DFT results

Calculations on chromium at the aluminum position in alpha-AlF$_3$ with r²SCAN yield a minimum Cr–F interatomic distance in charge state +2 of 1.76 angstrom, a Cr off-site displacement, q = +2 of 0.00 angstrom, a minimum Cr–F interatomic distance in charge state +1 of 1.82 angstrom, a Cr off-site displacement, q = +1 of 0.00 angstrom, a minimum Cr–F interatomic distance in charge state 0 of 1.90 angstrom and a Cr off-site displacement, q = 0 of 0.00 angstrom.
With r²SCAN+rVV10, we obtain for a perovskite cell of 8 CaTiO$_3$ units with co-substitution of 1 Ca by La and 1 O by N (most favorable arrangement found, P1 symmetry, no external stress) (remark: not checked against measurements) an effective coordination number (ECN) of lanthanum of 8.5, a maximum La displacement from the ideal position of 0.12 angstrom, an average Ti–ligand bond length of 1.957 angstrom, a shortest bond distance involving titanium of 1.868 angstrom, an effective coordination number (ECN) of titanium of 5.9 and a maximum Ti displacement from the ideal position of 0.11 angstrom.
With one-shot HSE06 on r²SCAN+rVV10 orbitals and geometries, we obtain for a free-standing HfO$_2$ slab (parent phase: tetragonal P42/nmc, orientation: (001), cation layers: 6) (3.6 × 3.6 × 5.2 Å cell setting, surface peroxide formed by adding 2 O per face per 25 Å² cell) (remark: not checked against measurements) an energy of the parent bulk crystal relative to the bulk monoclinic (P21/c) phase of 155.5 meV per cation.
With r²SCAN+rVV10, we obtain for the reaction OH* + aniline → NHPh* + H2O (surface group's replacement) on hydroxylated MgO(111) at a bridging OH density of 13.1 nm⁻² (surface cell area 0.91 nm²) a change in activation energy on including ZPE, with the adsorbed state as the initial state of -0.08 eV, a ZPE correction to the apparent activation barrier, measured from the separated reactants of -0.08 eV and a zero-point energy correction to the adsorption energy before reaction of 0.01 eV.
With PBEsol on HSE06 geometries, we obtain for a vacant germanium site complexed with interstitial fluorine in zinc-blende SiGe (an ordered alloy, charge -1, spin 1, about Cs symmetry, nucleus: Si with 1 F at 1.63 Å and 3 Si at 2.34 Å, part of the defect, 4.12 Å from the atom with the most spin) an atomic spin population (Voronoi partitioning) of 0.005 electrons.
Calculations on an isolated neutral Cs–Pt atom pair (lowest-energy state found, classical scattering from the repulsive branch, Cs incident on Pt at rest, as a function of laboratory energy) with scalar-relativistic r²SCAN (remark: not checked against measurements) yield a nuclear stopping cross-section ε$_n$ at an incident energy of 168 eV of 463 eV Å², a nuclear stopping cross-section ε$_n$ at an incident energy of 504 eV of 937 eV Å², a nuclear stopping cross-section ε$_n$ at an incident energy of 1681 eV of 1840 eV Å² and a nuclear stopping cross-section ε$_n$ at an incident energy of 5044 eV of 3100 eV Å².
Calculations on oxygen vacancy (V_O) close to the interface between amorphous HfO$_2$ and amorphous InGa$_3$Zn$_2$O$_8$ (at a depth of 5.0 Å in amorphous InGa$_3$Zn$_2$O$_8$ from interface 2, with 2 Ga and 1 In nearest neighbors) with HSE06 (remark: one site in one model) yield a net spin polarization N↑ − N↓ in charge state +2 of 0.00 Bohr magnetons and a shortest Ga–Ga internuclear distance across the vacancy with defect charge q = +2 of 3.38 angstrom.
Calculations on the gas-phase dissociative ionization e⁻ + MgF(OH) → MgF⁺ + OH + 2 e⁻ with CCSD(T)//ωB97X-D3(BJ) (remark: not checked against measurements) yield an E$_{th}$ (thermochemical, 0 K) of 12.50 eV.
Calculations on interstitial ruthenium in B-Ta$_2$O$_5$ (C2/c) with HSE06 (remark: not converged with the cell's size; a lower state may be missing; less sure for a partly filled d or f shell; a charge may not be stable; an unsure finite-size correction; the carriers may be the host's own; the host's gap is unsure; this method missed its lab check) yield a (+6/+5) defect level above the top of the valence band of 0.04 eV and a (+6/+5) defect level below the bottom of the conduction band of 4.72 eV.
With r²SCAN+rVV10, we obtain for SO$_2$ on the fully Si–H terminated Si(111) surface (adsorbed as the whole molecule, 0.87 per square nanometre) a d$_{min}$(S_ads···H_surf), nonbonded of 2.54 angstrom and a largest S-O bond length change upon adsorption of 0.002 angstrom.
With RPBE-D3//r²SCAN+rVV10, we obtain for N2 adsorbed on amorphous Al2O3 with 7.2 F per nm² (coverage 0.90 per nm², intact) (remark: not checked against measurements; one small patch, and a learned potential made the glass; the surface is metastable, as it has a lower form) an adsorption energy (negative if bound) of -0.29 eV.
With B2GP-PLYP-D3(BJ)//ωB97X-D3(BJ), we obtain for the gas-phase dissociative electron attachment e⁻ + HfCpCl → HfCp + Cl⁻ (remark: not checked against measurements; a ground state's spin is unsure; spin-contaminated) an E$_{th}$ (thermochemical, 0 K) of 2.01 eV.
Calculations on Na-for-Ti substitution in amorphous Ti$_{42}$C$_{17}$N$_{41}$ (mean of the per-site values) with RPBE on r²SCAN geometries (remark: not checked against measurements; a learned potential made the glass; only 1 site gave a value; sites were chosen for an easy hop of the host's atom) yield an energy barrier for hopping into an adjacent Ti vacancy of 1.10 eV and a vacancy-hop activation energy relative to Ti self-diffusion (migration barrier difference minus binding energy) of -0.37 eV.
With optB88-vdW//rev-vdW-DF2, we obtain for CH3 adsorbed on Si/Ti-terminated Ti5Si3(0001) (remark: the same calculation in rev-vdW-DF2 missed its lab check; the program warned about an electronic state) an adsorption energy E$_{ads}$ (negative = bound) of -3.12 eV and a formation energy w.r.t. CH$_4$(g) + H$_2$(g) of -0.71 eV.
With r²SCAN, we obtain for Tm-doped m-ZrO$_2$ (P21/c), 12.5 cat% Tm, with 3.12% compensating O vacancies (σ = 0, single SQS configuration, Zr$_{28}$Tm$_4$O$_{62}$) an orientationally averaged static dielectric constant, clamped cell of 19.0, a lowest principal static dielectric constant at constant strain of 16.6, an intermediate principal clamped static permittivity ε^S of 19.4 and a maximum principal value of the clamped static dielectric tensor (constant strain) of 21.1.
With transition-state theory on r²SCAN+rVV10, we obtain for the reaction Hf(NMe2)4 → C8H23HfN4* + H* (by C-H scission; Hf(NMe2)4 = tetrakis(dimethylamido)hafnium) at a full inhibitor layer of C6H6 (bound by C6H6 → C6H6*; 2.5 per nm²), less one molecule per cell, on clean Ru(0001) (supercell area 1.57 nm², p$_{gas}$ = 10 Pa) (remark: not checked against measurements; an unconfirmed saddle; the inhibitors move aside, over an unknown barrier; with estimated vibrations) an E$_a$(from adsorbed state, 250 °C) in the Arrhenius rate law of 0.72 eV, a log₁₀ of the Arrhenius prefactor for the surface reaction starting from the adsorbed state, in s⁻¹, at 250 °C of 13.1, a log10[k(250 °C)/s⁻¹] for the adsorbed precursor state reacting of 6.2 and a log10 of the reaction probability per surface collision at 250 °C of -6.1.
With B2GP-PLYP-D3(BJ)//ωB97X-D3(BJ), we obtain for the ionizing collision of an electron with a free HfClBr$_3$ molecule producing HfClBr$_2$ + Br⁺ + 2e (remark: not checked against measurements) an E$_{th}$ (thermochemical, 0 K) of 16.29 eV.
Calculations on tantalum at the Σ5 (210)[001] symmetric tilt grain boundary in fcc rhodium (1 solute atom per 0.81 nm²) with RPBE (remark: only its sign in r2SCAN was checked against measurements) yield a Rice-Wang change in cleavage work per impurity atom (negative when embrittling), impurity at its minimum-energy site on either cleaved surface of -0.19 eV.
With DD-r²SCAN, we obtain for scandium at the gallium position complexed with interstitial hydrogen in wurtzite GaN (P6$_3$mc) (spin magnetic moments of 1 and 0 μB in charge states 0 and -1, respectively) (remark: one charge is never the lowest (negative U); the pair isn't bound at some charges; such barriers missed their lab check, and real ones can be far lower) an E$_b$,n (classical, CC diagram, q = 0 before capture) of 0.11 eV, an E$_b$ (Marcus), electron capture, q = 0 of 0.20 eV and a hole capture barrier from Marcus theory (initial charge state -1) of 0.17 eV.
Calculations on SiF$_2$I$_2$(ads) on Mo$_3$Si(110) with Si termination with optB88-vdW//rev-vdW-DF2 (remark: the same calculation in rev-vdW-DF2 missed its lab check on binding energies; some starts fell apart, so it may be short-lived) yield a Gibbs adsorption energy within the harmonic approximation at 200 °C and 10 Pa of -0.42 eV, a Gibbs adsorption energy within the harmonic approximation at 300 °C and 10 Pa of -0.16 eV and a Gibbs adsorption energy within the harmonic approximation at 400 °C and 10 Pa of 0.10 eV.
With r²SCAN+rVV10, we obtain for an unsupported (110) thin film of fluorite-structured CeO$_2$ (Fm-3m) with 5 cation layers (pristine surface) (remark: not checked against measurements; the k-mesh can miss a band edge) an E$_{vac}$ − E$_{CBM}$(bulk) averaged over both faces of 3.29 eV.
Calculations on the gas-phase dissociative ionization e⁻ + Bi(vinyl)3 → Bi(vinyl)2⁺ + C2H3 + 2 e⁻ with ωB97M-V//ωB97X-D3(BJ) (remark: not checked against measurements) yield an E$_{th}$ (thermochemical, 0 K) of 9.39 eV.
Calculations on interstitial O at the coincidence interface of NiAl(110) with two sheets of graphene (1 solute atom/1.04 nm², supercell matching 9:20 surface cells, rotation θ = 30°, ε(graphene) = 0.8%, -1.2%) with rev-vdW-DF2 (remark: not checked against measurements; an idealized interface, with no sites tried inside the graphene) yield a segregation energy of the most favorable segregation site, with respect to an interstitial site in bulk NiAl (negative for binding) of -2.29 eV.
With r²SCAN, we obtain for carbon at the oxygen position in monoclinic Ga$_2$O$_3$ (charge -2, at a 4-fold site of O, Cs symmetry, atom: the defect's C, with 4 Ga as neighbours) a largest principal self-force constant with all other atoms frozen of 34.5 eV/Å², an on-site force constant along the intermediate principal axis (all other atoms fixed) of 22.9 eV/Å² and an on-site force constant along the softest direction (all other atoms fixed) of 19.4 eV/Å².
Calculations on a Zn atom (bonded to 4 O; 3.97 Å from the defect) at interstitial H (charge -1; as a hydroxyl; nearest metals In at 2.5 Å, Zn at 2.7 Å, Zn at 2.7 Å, Zn at 2.7 Å and Zn at 2.7 Å) in amorphous multicomponent oxide with In, Ga and Zn cations in a mole ratio of 1:1:4 with r²SCAN (remark: not checked against measurements; a learned potential made the glass; metals trap two of the electrons, and in HSE06 such forms are almost never as stable as charge +1; includes a lasting rearrangement of the glass; without the cell's charged background, about 0.2 eV higher per unit of positive charge; with the core hole its sign may differ) yield a Zn 1s BE shift (initial state only) vs. mean Zn BE of the defect-free film of -0.09 eV and an initial-state Zn 1s core-level binding energy shift relative to the same atom in the defect-free structure of 0.30 eV.
Calculations on Sr2Pd (Pnma) (r2SCAN structure, axes b < a < c) with r²SCAN yield an areal ballistic conductance for transport normal to the (111) plane of 0.171 ×10¹⁵ S/m².
Calculations on gas-phase dissociative attachment (e + CF$_2$ClCF$_2$Cl → F + CF$_2$ClCFCl⁻, anion made up of weakly associated fragments) (parent molecule: 1,2-dichlorotetrafluoroethane) with CCSD(T)//ωB97X-D3(BJ) (remark: not checked against measurements) yield an E$_{th}$ (thermochemical, 0 K) of 2.37 eV.
Calculations on one Ta atom on free-standing monolayer 1H-TaS2 with two S vacancies, one in each face and as close as they can be with r²SCAN+rVV10 on rev-vdW-DF2 geometries (remark: this method missed its lab check; noisy, as this method makes the sheet falsely magnetic) yield an E$_{bind}$ at the most favourable binding site, free-atom reference, positive when bound of 7.46 eV, a penetration transition-state energy vs. free atom of -5.26 eV, an energy at the most stable site relative to an adatom on the pristine sheet of -0.51 eV and an energy relative to an adatom on the pristine sheet at the transition state for passing through of 1.69 eV.
Calculations on an N atom (in C4H15HfN2O3Si; bonded to 2 C, Si and Hf) of the adsorbed product of the step Hf-O-H* + SiH(NMe2)3 → Hf-O-SiH(NMe2)2* + HNMe2 (earlier: HfCl4 binds at O-H and loses Cl as HCl, then H2O replaces the grafted group's Cl with OH, releasing HCl (three times)) on hydroxylated α-cristobalite SiO$_2$(101) (single silanols, 4.9 OH/nm²) (0.61 nm⁻² coverage) with PBEsol ΔSCF on r²SCAN+rVV10 geometries (remark: not checked against measurements; the product may have lower forms) yield a N 1s BE shift relative to N coordinated to 2 C and one Si in tris(dimethylamino)silane (TDMAS) vapor of 1.02 eV.
With r²SCAN ΔSCF on HSE06 geometries, we obtain for the mean line of the regular O atoms inside the amorphous SiO2 in a stack of o-Hf$_{0.5}$Zr$_{0.5}$O$_2$(100)/a-SiO$_2$ heterostructure (remark: one small model of the interface; the alloy is an ordered stand-in; includes this model's interface dipole) a core-level O 1s binding energy (from the valence band maximum of orthorhombic Hf0.5Zr0.5O2, calibrated to one measured line) of 529.92 eV.
With RPBE//rev-vdW-DF2, we obtain for an adlayer of atomic P on Al-terminated RuAl(100) (1.07 nm² cell) (remark: not checked against measurements) an average formation energy per adsorbed species at 16.7 per square nanometre, relative to PH$_3$ and H$_2$ in the gas phase of 0.03 eV and an average formation energy per adsorbed species at 22.3 per square nanometre, relative to PH$_3$ and H$_2$ in the gas phase of 0.46 eV.
With ωB97M-V//ωB97X-D3(BJ), we obtain for gaseous TiF(NMe2) (name: (dimethylamido)fluorotitanium) a Ti 4s contribution to the hole orbital after ionisation without geometry relaxation of 46 %, a Ti 3d contribution to the hole orbital after ionisation without geometry relaxation of 46 %, a hole-orbital weight outside the occupied free-atom shells (vertical ionization) of 5 % and a hole-orbital RMS radius (vertical ionisation) of 1.6 angstrom.